DFT results

GGA-PBEsol gives In$_{6}$P$_{3}$AsSb$_{2}$ in P3m1, No. 156 a volume of 28.8 Å³/atom.

PET-OMat-S (machine-learned potential) predicts that Sn$_{2}$Pb$_{2}$SSe$_{3}$ in Pmm2, No. 25 (-0.75% [010] uniaxial strain) has a volume of 28.2 Å³/atom.

WC predicts that AlCoMnTa in F-43m, No. 216 (at a pressure of 1.5 GPa) has a volume of 12.7 Å³/atom.

r²SCAN predicts that Zn$_{5}$MgO$_{6}$ in P31m, No. 157 has a volume of 11.9 Å³/atom.